monoclinic ZrO2 (P21/c), Pd on Zr's site, charge -3, spin 1/2, about C1 symmetry, nucleus: Zr with 7 O at 1.96 to 2.31 Å, 3.69 Å from the atom with the most spin | r2SCAN on HSE06 geometries (remark: hardly checked against measurements for such a metal; the isotropic part is numerically unsure by about 3 MHz; the isotropic part lacks core polarization; in a test radical the isotropic part was over 25% off the all-electron value) | isotropic ⁹¹Zr hyperfine coupling a: -2.34 MHz